a-InGaZnO4 (low density, 5.53 g/cc), Zn atom (bonded to 4 O; 3.61 Å from the defect) at interstitial H (charge +1; as a hydroxyl; nearest metals Zn at 2.5 Å, In at 2.6 Å, In at 2.6 Å, In at 2.7 Å and Ga at 2.9 Å) / LAK on r2SCAN geometries (remark: such values missed their lab check; a learned potential made the glass) / ⁶⁷Zn quadrupole coupling constant (C_Q) 21.2 MHz